Simulation summary

Crystal; Symmetry; Case; Functional; Wire-grid polarizer extinction ratio at 248 nm [dB]; 248 nm transmittance as a wire-grid polarizer [%]
Ca2Ir2O7; Fd-3m; -; Meep, on r2SCAN; 15.0; 47
Fe8Ir; R-3; -; Meep, on r2SCAN; 22.7; 48
Al3CoO6; R3; gap: G0W0, wavelength: 248, period: 100, width: 30, height: 150; Meep, on r2SCAN+U with the gap of G0W0@r2SCAN; 11.3; 66
FeO7Sr3W; I4mm; -; Meep, on r2SCAN+U with the gap of HSE06; 20.5; 52
Hf2PdSb3; P-4m2; -; Meep, on r2SCAN; 32.1; 49
Ba3Ir2O9; R-3m; -; Meep, on r2SCAN with the gap of HSE06; 5.2; 60
Pb2Pu; I4_1/amd; -; Meep, on r2SCAN; 23.7; 48
Ni2ScSn2Zr; R3m; -; Meep, on r2SCAN; 31.7; 49
GdIn2Zn; C2/m; gap: HSE06, wavelength: 248, period: 100, width: 30, height: 150; Meep, on r2SCAN; 22.2; 53
ikunolite (Bi4S3); R-3m; -; Meep, on r2SCAN+D4; 23.2; 55
trimanganese tellurate; R-3; -; Meep, on r2SCAN with the gap of HSE06; 3.8; 85
As3Se2; R-3m; -; Meep, on r2SCAN+rVV10; 26.3; 59
BeB2C2; Pmmn; gap: HSE06, wavelength: 248, period: 100, width: 30, height: 200; Meep, on r2SCAN with the gap of HSE06; 59.8; 29
SrPd2As2; I4/mmm; gap: HSE06, wavelength: 248, period: 100, width: 30, height: 150; Meep, on PBEsol; 28.0; 45
tausonite (strontium titanium oxide); -; -; Meep, on r2SCAN+U with the gap of HSE06; 21.7; 49
Au4Bi4Rb; P4_2/nmc; -; Meep, on r2SCAN; 18.0; 44